DFT (PBEsol) gives a perfect crystal of hcp Ru (pulled normal to (30-31) at 0 K with the lateral lattice held and no shear, in its smallest cell, which allows no slip, tension positive) a normal stress at 18% strain of 51.6 GPa, a normal stress at 21% strain of 51.8 GPa, a normal stress at 21.75% strain of 51.6 GPa, a normal stress at 22.5% strain of 51.4 GPa, a normal stress at 24% strain of 50.6 GPa and a normal stress at 27% strain of 48.2 GPa.